First-principles data

Q: What does r²SCAN+rVV10 give for a Cl atom (in Cl4W; bonded to W) of the adsorbed product of the step WCl5 → WCl4* + Cl* on clean Rh(111) (coverage 1.01 per nm²) (remark: the product may have lower forms)?
A: The bond length Cl-W is 2.29 Å and the height above the adsorbate-free surface's top heavy atom is 3.6 Å.

Task: estimate the r²SCAN+rVV10 result for a Cl atom (bonded to W) of intact adsorbed WCl5 on clean Co(0001) (coverage 1.19 per nm²).
Answer: bond length Cl-W 2.34 Å and height above the adsorbate-free surface's top heavy atom 4.4 Å